Calculated properties

gaseous IrCl2(NH2)⁻, doublet, anion of: amidodichloroiridium by ωB97X-D3(BJ) → q_Hirshfeld(Ir) -0.01 e, Hirshfeld charge per Cl atom -0.44 e, sum of Hirshfeld atomic charges in the amido ligand -0.11 e, spin population (Hirshfeld) of the iridium atom 0.79, Hirshfeld spin population on each Cl atom 0.00, net spin population on the amido moiety in the Hirshfeld scheme 0.20
native-oxide model for ruthenium consisting of a disordered RuO₂ layer on Ru(0001) with 3.8 OH per square nanometre, reaction [C6H6N]* + HfCl4 → Cl* + [C6H6N]HfCl3 at a full inhibitor layer of aniline (bound by aniline + OH* → C6H6N* + H2O; 3.8 per nm²), slab cell with a surface area of 1.57 nm² by rev-vdW-DF2//r²SCAN+rVV10 (remark: not checked against measurements; from a constrained structure, not a true saddle; its electronic state is in doubt; one patch of a glass that a learned potential made; the products lie above the transition state) → ΔE_TS (vs. separated reactants) 0.60 eV